Calculated properties

r2SCAN meta-GGA predicts that ZrMo4 (space group #87) has an Im ε_inter at ħω = 0.5 eV of 95, an Im ε_inter at ħω = 0.75 eV of 54, an Im ε_inter at ħω = 1 eV of 42, an Im ε_inter at ħω = 1.25 eV of 38, an Im ε_inter at ħω = 1.5 eV of 36 and an Im ε_inter at ħω = 2 eV of 27.
r2SCAN meta-GGA gives Ba2Pt4Zn3In (space group #115) an Im ε_inter at ħω = 3 eV of 11 and an Im ε_inter at ħω = 5 eV of 4.5.
r2SCAN meta-GGA predicts that Y2Mg3Pd2 (space group #12) has an Im ε_inter at ħω = 3 eV of 5.9 and an Im ε_inter at ħω = 5 eV of 5.5.
r2SCAN meta-GGA predicts that BaLaCuSi3 (space group #69) has an Im ε_inter at ħω = 0.5 eV of 20, an Im ε_inter at ħω = 0.75 eV of 16, an Im ε_inter at ħω = 1 eV of 16, an Im ε_inter at ħω = 1.25 eV of 15, an Im ε_inter at ħω = 1.5 eV of 14 and an Im ε_inter at ħω = 2 eV of 15.